According to DFT-HSE06, the (110) surface plane of tetragonal CuNb₅ (#123) (7.0 Å thick layer) has a DOS near EF (about ±0.2 eV) of 0.794 states/eV per atom. At the DFT-PBEsol level, the (112̄0) surface plane of trigonal Ga₂Cu₂MgSr (#164) (6.4 Å thick layer) shows a DOS near EF (about ±0.2 eV) of 0.547 states/eV per atom. At the DFT (LDA) level, rhombohedral Al₂CuNi₂ (#160) shows a DOS near EF (about ±0.2 eV) of 0.476 states/eV per atom. According to DFT-PBEsol, a (100) film of Au₇Pd₅ (thickness ≈ 13 Å, indexed as {10-12} in the underlying hexagonal cell, Ag substituted for the outermost Au) has a DOS near EF (about ±0.2 eV) of 0.563 states/eV per atom. According to HSEsol, the (112̄0) surface plane of trigonal Bi₂Y₃S (#164) (8.4 Å thick layer) has a DOS near EF (about ±0.2 eV) of 0.303 states/eV per atom. According to r2SCAN+SOC, tetragonal InNbTi₂ (#123) has a DOS near EF (about ±0.2 eV) of 0.951 states/eV per atom and an average band velocity magnitude at EF of 3.397 10⁵ m/s. At the MGGAC level, the (101̄1) surface plane of rhombohedral Al₃Ga₂ (#166) (7.5 Å thick layer) (remark: doubtful) shows a DOS near EF (about ±0.2 eV) of 0.294 states/eV per atom. According to r2SCAN+SOC, monoclinic Ga₂Ba₃ (#15) has a DOS near EF (about ±0.2 eV) of 0.549 states/eV per atom. According to DFT-PBEsol, the (112̄0) surface plane of rhombohedral PtFe₅ (#166) (5.8 Å thick layer) (remark: not the ground state) has a DOS near EF (about ±0.2 eV) of 1.111 states/eV per atom, a degree of spin polarisation around EF of -34.84 % and a largest on-site spin moment of 3.003 Bohr magnetons. At the DFT-HSE06 level, the (101) surface plane of tetragonal Nb₂Ti (#139) (12.4 Å thick layer) shows a DOS near EF (about ±0.2 eV) of 0.893 states/eV per atom. According to DFT-PBEsol, monoclinic CuAl₂ (#11) has a DOS near EF (about ±0.2 eV) of 0.302 states/eV per atom. At the BEEF-vdW level, the (100) surface plane of tetragonal Pt₂Rh₅ (#139) (6.7 Å thick layer) shows a DOS near EF (about ±0.2 eV) of 1.825 states/eV per atom. At the DFT-HSE06 level, a (100) film of GaIr₂CaSi (thickness: approx. 8 Å, indexing: ordered cell, substitution: Sr for outermost Ca) (remark: doubtful) shows a DOS near EF (about ±0.2 eV) of 0.312 states/eV per atom. At the WC level, the (100) surface plane of tetragonal In₂Ti₅Sb (#139) (4.1 Å thick layer) shows a DOS near EF (about ±0.2 eV) of 1.196 states/eV per atom. According to DFT-r2SCAN, a (001) film of RuNb₂ (thickness t ≈ 10 Å) has a DOS near EF (about ±0.2 eV) of 1.490 states/eV per atom. At the DFT-HSE06 level, the (110) surface of Co2PtAl3 (P4/mmm) (7.9 Å film) shows a DOS near EF (about ±0.2 eV) of 0.316 states/eV per atom, a degree of spin polarisation around EF of -0.91 % and a largest on-site spin moment of 1.669 Bohr magnetons. At the DFT-r2SCAN level, the (100) surface plane of monoclinic Mo₂Ge₃ (#12) (11.1 Å thick layer) shows a DOS near EF (about ±0.2 eV) of 0.477 states/eV per atom. At the r2SCAN+SOC level, the (101̄0) surface plane of trigonal AgPt₂ (#164) (11.9 Å thick layer) shows a DOS near EF (about ±0.2 eV) of 0.899 states/eV per atom. At the HSEsol level, the (001) surface plane of orthorhombic Fe₄Mn (#69) (9.9 Å thick layer) shows a DOS near EF (about ±0.2 eV) of 0.547 states/eV per atom, a degree of spin polarisation around EF of -61.78 % and a largest on-site spin moment of 3.466 Bohr magnetons. At the DFT-r2SCAN level, the (110) surface plane of cubic AlWTi₂ (#225) (8.9 Å thick layer) (remark: doubtful: the average over energy may be far from the value at the Fermi level itself, and can even change the other way) shows a DOS near EF (about ±0.2 eV) of 0.959 states/eV per atom. At the DFT-PBEsol level, monoclinic Zn₂Zr₄S (#12) shows a DOS near EF (about ±0.2 eV) of 0.827 states/eV per atom, a G_Hill of 53.87 GPa, a VRH Young's modulus of 140.7 GPa, a Poisson's ratio from the Hill-averaged bulk and shear moduli of 0.306, a longitudinal wave speed cL in a polycrystal of 5.380 km s⁻¹ and a polycrystalline transverse sound velocity of 2.844 km s⁻¹. At the DFT-PBEsol level, the (11-20) surface of TaCrB4 (P6/mmm) (4.6 Å film) shows a DOS near EF (about ±0.2 eV) of 0.335 states/eV per atom, a degree of spin polarisation around EF of 2.68 % and a largest on-site spin moment of 0.289 Bohr magnetons. At the DFT-PBEsol level, the (110) surface plane of tetragonal WTaGe₂Si₂ (#123) (6.9 Å thick layer) shows a DOS near EF (about ±0.2 eV) of 0.772 states/eV per atom. At the OFR2 level, CeTeCl (P4/nmm) shows a DOS near EF (about ±0.2 eV) of 1.771 states/eV per atom, a degree of spin polarisation around EF of 99.80 % and a largest on-site spin moment of 0.938 Bohr magnetons. According to AM05, the (100) surface plane of tetragonal Ba₂O (#129) (5.1 Å thick layer) has a DOS near EF (about ±0.2 eV) of 0.489 states/eV per atom. According to rev-vdW-DF2, the (110) surface plane of tetragonal Ga₂AuSc₃ (#123) (4.8 Å thick layer) (remark: doubtful) has a DOS near EF (about ±0.2 eV) of 1.238 states/eV per atom. At the DFT-PBEsol level, rhombohedral CoFe₆ (#148) shows a DOS near EF (about ±0.2 eV) of 0.871 states/eV per atom, a degree of spin polarisation around EF of 29.25 %, a G_Hill of 100.3 GPa, a VRH Young's modulus of 258.8 GPa, an elastic constant C11 of 356.4 GPa and an elastic constant C12 of 140.8 GPa. At the DFT (LDA) level, the (101) surface plane of tetragonal Fe₃V₂Ta (#123) (10.7 Å thick layer) shows a DOS near EF (about ±0.2 eV) of 0.732 states/eV per atom. At the DFT-HSE06 level, hexagonal Pd₂BaGe (#194) shows a DOS near EF (about ±0.2 eV) of 0.541 states/eV per atom. At the DFT-PBEsol level, the (11-20) surface of BaSrRhGe (R3m) (6.5 Å film) shows a DOS near EF (about ±0.2 eV) of 0.895 states/eV per atom. According to DFT-r2SCAN, the (100) surface plane of orthorhombic GaZr₃O (#63) (5.2 Å thick layer) has a DOS near EF (about ±0.2 eV) of 0.967 states/eV per atom. At the DFT-PBEsol level, the (010) surface plane of monoclinic ZrSc₅Sb₆ (#12) (12.3 Å thick layer) shows a DOS near EF (about ±0.2 eV) of 0.400 states/eV per atom.